amorphous In-Ga-Zn-O (In:Ga:Zn = 1:1:4), O atom (bonded to 1 In, 1 Ga and 1 Zn; 3.71 Å from the defect) at interstitial H (charge -1; as a hydroxyl; nearest metals Ga at 2.5 Å, Zn at 2.6 Å, Zn at 2.6 Å, Zn at 2.9 Å and Ga at 2.9 Å) by HSE06 on r2SCAN geometries (remark: such values missed their lab check; a learned potential made the glass; it may ionize in a larger cell; metals trap two of the electrons, and in HSE06 such forms are almost never as stable as charge +1) => oxygen-17 quadrupolar coupling C_Q 4.18 MHz
non-crystalline In-Ga oxide of metal composition In:Ga = 1:2, O atom (bonded to 1 In and 3 Ga; to 1 In and 2 Ga without the defect; 3.77 Å from the defect) at interstitial H (charge -1; as a hydroxyl; nearest metals Ga at 2.3 Å, In at 2.5 Å, In at 2.5 Å, In at 2.8 Å and Ga at 3.1 Å) by r2SCAN (remark: such values missed their lab check; a learned potential made the glass; metals trap two of the electrons, and in HSE06 such forms are almost never as stable as charge +1; includes a lasting rearrangement of the glass) => oxygen-17 quadrupolar coupling C_Q -1.99 MHz, asymmetry parameter η of the electric field gradient tensor 0.19
amorphous In-Ga-Zn-O (In:Ga:Zn = 2:1:3), O atom (neighbours Zn at 1.90 Å (which has 2 O), Zn at 1.96 Å (4 O), Zn at 2.03 Å (5 O), Zn at 2.08 Å (4 O); 2.83 Å from the defect) at an O vacancy (charge 0; the missing O was bonded to 1 In and 2 Zn; nearest metals Zn at 1.2 Å, In at 1.8 Å, Zn at 2.5 Å, Zn at 3.3 Å and Zn at 3.3 Å) by HSE06 on r2SCAN geometries (remark: such values missed their lab check; a learned potential made the glass) => oxygen-17 quadrupolar coupling C_Q 1.69 MHz, asymmetry parameter η of the electric field gradient tensor 0.46
amorphous In-Ga-Zn-O (In:Ga:Zn = 10:1:1), O atom (bonded to 3 In and 1 Zn; 3.91 Å from the defect) at interstitial H (charge -1; as H on metal; nearest metals In at 1.9 Å, In at 2.1 Å, Ga at 2.3 Å, Ga at 2.6 Å and In at 2.8 Å) by r2SCAN (remark: such values missed their lab check; a learned potential made the glass; usually not the lowest form at this charge) => oxygen-17 quadrupolar coupling C_Q -2.59 MHz, asymmetry parameter η of the electric field gradient tensor 0.79